When Fe2Ta2O7 (C2/m) is calculated with r2SCAN+U, the density-of-states mass of conduction electrons is 2.6 m_0, the 300 K effective density of conduction-band states NC is 1e+20 per cm³, the ΔE to next CB (same spin) is 0.17 eV, the hole mass is 15 m_0, the valence band DOS mass is 13 m_0 and the valence-band effective DOS at room temperature is 1.2e+21 per cm³.

We ran r²SCAN on PtIrZrMg (I-4m2) and found that its Mg–Ir nearest-neighbor distance is 2.80 angstrom, its Mg–Pt nearest-neighbor distance is 2.80 angstrom and its Zr–Ir nearest-neighbor distance is 2.80 angstrom.

When Ga4Ir2ZrSc (Amm2) is calculated with r²SCAN, the elastic constant C11 is 157 GPa, the elastic constant C12 is 146 GPa, the elastic constant C13 is 97.4 GPa, the elastic constant C22 is 234 GPa, the elastic constant C23 is 108 GPa and the elastic constant C33 is 251 GPa.

We ran r²SCAN on Rh2Ce (Fd-3m) and found that its mean Bader basin volume V_Bader of Ce is 18.6 Å3 and its mean Bader basin volume V_Bader of Rh is 17.7 Å3.